First-principles data

When an O atom (neighbours Ga at 1.88 Å (which has 4 O), Ga at 1.89 Å (3 O), Ga at 1.92 Å (4 O); 3.01 Å from the defect) at an O vacancy (charge 0; the missing O was bonded to 1 In and 2 Ga; nearest metals Ga at 1.7 Å, In at 1.9 Å, Ga at 2.4 Å, In at 3.3 Å and Ga at 3.4 Å) in a-InGaZnO4 (cooling rate 3 K/ps) (broadening of 1 eV, energy axis shifted so the ZnO peak matches experiment) is calculated with r²SCAN with a full core hole (remark: such values missed their lab check; a learned potential made the glass), the O K-edge onset energy (σ = 0.25 Mb) is 532.43 eV, the center of mass of the O K-edge XAS spectrum between 528 and 548 eV is 538.90 eV, the O K-edge NEXAFS peak position (1st of 3) is 535.8 eV, the O K-edge absorption peak energy (2nd of 3 peaks) is 537.5 eV and the energy of the 3rd of 3 absorption maxima at the oxygen K edge is 538.9 eV.

When the complex formed by As at the Si position and C at the O position in alpha-quartz silica (space group P3221, no. 154) (q = -1) is calculated with r2SCAN meta-GGA, the Bader charge on a single O atom at 3.4 Å from the defect centre is -1.63 e, the Bader charge on a single O atom at 3.5 Å from the defect centre is -1.62 e, the Bader charge on a single Si atom at 3.6 Å from the defect centre is 3.21 e, the Bader charge on a single O atom at 3.6 Å from the defect centre is -1.61 e, the mean Bader charge on 2 O atoms at 3.7 Å from the defect centre is -1.62 e and the Bader charge on a single O atom at 3.9 Å from the defect centre is -1.62 e.